Calculated properties

- amorphous SiO₂ with a surface OH density of 4.1 nm⁻², band of the Si-O stretch of OH bonded to Si (mixed with the motion of the slab's own bonds; Si-O stretch of O bonded to Hf and Si; one mode per cell) at the reacting site before the step O-H* + (O)2HfCl2* → (O)3HfCl* + HCl (earlier: HfCl4 binds at O-H and loses Cl as HCl, then the grafted group loses Cl as HCl to another O-H), 1.5 nm² surface cell: rev-vdW-DF2 (remark: one small patch, and a learned potential made the glass) mean length of the stretching bonds 1.615 Å